Formula, System, Theory, Remark, Fermi level above the amorphous Al2O3 VBM at which charge states +1 and 0 have equal formation energy [eV]
an O vacancy with added 2 H near the interface of amorphous Al2O3 on amorphous SiO2, 0.5 Å into the amorphous SiO2 from interface 1, DFT (r2SCAN), one site in one model; a metastable level in HSE06; the passivant doesn't stay bonded at the defect; a nearby site is lower; a lower state of another sort isn't counted; the same calculation in HSE06 missed its lab check, 0.16